With r2SCAN+rVV10, we obtain for the etch step *ZrF + HF(g) → *ZrF-F + H (on 1 O) (HF splitting its H-F bond; once the site has reacted with 1 HF) on uncovered monoclinic ZrO2 (-111) (1.33 nm² supercell) a zero-point correction to the adsorption energy before reaction of 0.06 eV and a ZPVE correction to ΔE_rxn (product relative to separated reactants) of 0.11 eV.
Calculations on an As substitutional on C in 3C-SiC (F-43m, No. 216) (charge state +1) with r2SCAN + T-matrix (remark: not checked against measurements; the defect's scattering is probably a little low; a weak resonance can come from the cell's size) yield a frequency of resonant phonon scattering of 5.4 THz.
Calculations on migration of the Na interstitial in InGaZnO4 (P2/m, No. 10) (with its cations ordered, path: the lowest for long-range travel along one line, charge +1) with r2SCAN meta-GGA (remark: a rival form or path lies close; not checked against measurements) yield a volume of migration, defined as +∂Em/∂p of 5.7 Å^3, a slope of migration energy vs. tensile biaxial strain in the (001) plane of 57 meV/% and a dE_m/dε (uniaxial stress ∥ [100], tensile ε > 0) of -41 meV/%.
Calculations on the gas-phase dissociation AuMe(PMe3)⁺ → AuMe⁺ + PMe3 with ωB97M-V//ωB97X-D3(BJ) (remark: not checked against measurements) yield a D(0 K) of 3.47 eV.
Calculations on interstitial Co in bixbyite In2O3 (Ia-3) (in the growth that favours it most, with chemical potentials relative to the elements of 0 eV for Co) with r2SCAN with HSE06 band edges (remark: a lower state may be missing; an unsure finite-size correction; not checked against measurements) yield an E_form at the VBM (q = +4) of -3.62 eV and an E_form at the VBM (q = +3) of -3.53 eV.
With PBEsol (partly with r2SCAN force constants) + T-matrix and Boltzmann transport, we obtain for a Ce substitutional on Al in 2H-AlN (charge state +1, free-carrier scattering neglected, defect concentration 1 × 10²⁰ cm⁻³, directionally averaged) (remark: the same calculation in r2SCAN missed its lab check on dopants that give free carriers) a κ_lat at 300 K with the defects modeled as pure mass disorder of 122 W/m·K.
With B2GP-PLYP-D3(BJ)//ωB97X-D3(BJ), we obtain for the gas-phase ion-pair formation e⁻ + SiCl2(NMe2) → SiCl2⁻ + NMe2⁺ + e⁻ (remark: not checked against measurements; a ground state's spin is unsure; the ion is taken intact, though it has a lower isomer) a 0 K thermochemical limit for the reaction of 9.98 eV.
With HSE06 hybrid DFT, we obtain for a La substitutional on Hf in HfO2 (Pca2_1, No. 29) (remark: not checked against measurements) a PL band width W(300 K) for electron capture by the 0 state of 0.81 eV.
With harmonic transition-state theory on RPBE//rev-vdW-DF2, we obtain for splitting of chemisorbed SiH2Cl2 into adsorbed SiH2Cl and a chlorine adatom on Si-terminated NiSi2(111) a common logarithm of the rate constant of the back reaction in s⁻¹ per site, at 300 °C and unit coverages of -1.4 and a log10 of the probability of reaction per surface impingement from the gas at 300 °C of -12.8.
Calculations on AlH2F* → AlHF* + H* on Al/Ir-terminated IrAl(110) with rev-vdW-DF2 (remark: this method puts whole depositions too far uphill; a bond is so stretched that an adsorbate may be little more than its pieces) yield a ΔEr (each adsorbed species calculated separately) of -0.25 eV.
Calculations on the reaction O-H* + Ru(PhEt)(Et-chd) → O-Ru(PhEt)(Et-chd·H)* (Ru(PhEt)(Et-chd) = (1-ethyl-1,4-cyclohexadiene)(ethylbenzene)ruthenium) at a full inhibitor layer of butylphosphonic acid (bound by BuPO3H2 + OH* → PC4H10O3* + H2O; 3.4 per nm²), less one molecule per cell, on amorphous SiO2 with 4.1 OH per nm² (1.45 nm² cell) with r2SCAN+rVV10 (remark: not checked against measurements; a spectator ligand has slipped on or left its metal; one patch of a glass that a learned potential made; the slab has a lower form) yield a ΔEr for forming the adsorbed products from the non-interacting reactants of 0.76 eV.
With PBEsol + non-self-consistent spin-orbit coupling on rescaled r2SCAN geometries, we obtain for a free-standing [100] nanowire (d = 0.95 nm) of RhAl (Pm-3m, No. 221) (16-atom Al8Rh8 repeat unit, axial transport at 300 K) (remark: not checked against measurements) a ballistic Landauer conductance of 7.35 G₀, a ballistic conductance per unit cross-sectional area of 0.806 ×10¹⁵ S/m², a ballistic conductance per unit area relative to bulk of 1.69 and an electrical conductivity normalized to the bulk value for the same constant relaxation time of 1.37.